amorphous InGaZnO4, Zn atom (bonded to 4 O; 2.99 Å from the defect) at interstitial H (charge +1; as a hydroxyl; nearest metals Zn at 2.4 Å, Zn at 2.5 Å, Zn at 2.5 Å, In at 2.7 Å and Ga at 2.9 Å) / DFT-r2SCAN (remark: not checked against measurements; a learned potential made the glass; without the cell's charged background, about 0.2 eV higher per unit of positive charge; with the core hole its sign may differ) / initial-state zinc 1s core-electron binding energy minus its mean value in the film without defects: -0.23 eV / initial-state contribution to the Zn 1s binding energy shift, referenced to the same atom with no defect present: 0.20 eV